First-principles data

1. Mn2FeNi3 (P4/mmm, tetragonal): PBEsol elastic stiffness coefficient c44 165.6 GPa, Poisson's ratio from the Hill-averaged bulk and shear moduli 0.267, polycrystalline longitudinal elastic wave velocity v_l 6.481 km/s, speed of sound (shear waves, polycrystal) 3.652 km/s, Θ_D (elastic) 551.3 K
2. Ta3Mo4 (I4/mmm, tetragonal): rSCAN (remark: doubtful: it includes the strain energy of another functional's geometry) heat of formation -0.2 eV atom⁻¹
3. IrCo (I41/amd, tetragonal): r²SCAN magnetic moment 0.9 μB per atom
4. ScHfZr2N4 (P2/m, monoclinic): vdW-DF3-opt1 volume per atom 12 A^3/atom
5. La2Co4SiGeN2 (Amm2, orthorhombic), FM state: PBEsol density of electronic states g(E) within roughly 0.4 eV on either side of the Fermi level 0.798 states/eV per atom, degree of spin polarisation around E_F 6.15 %, maximum spin magnetic moment on a single atom 0.322 μB
6. Ag7Ga (Fmmm): rMS-RPBEl heat of formation 0.0 eV atom⁻¹
7. Nb2AlN (P63/mmc, hexagonal), under biaxial strain of -1.2% in the (10-10) plane: r²SCAN c 14.27 Å, density 6.847 g/cc, average nearest-neighbor distance 2.341 Å, minimum distance from N to its nearest neighbors 2.186 Å, d_max from N to its first coordination shell 2.194 Å, (10-10) out-of-plane strain 1.042 %
8. SmNiRuGe2 (I-4m2), at 4.5 GPa: HSE06 density of electronic states g(E) within roughly 0.2 eV on either side of the Fermi level 0.398 states/eV per atom, degree of spin polarisation around E_F 38.47 %, maximum spin magnetic moment on a single atom 5.773 μB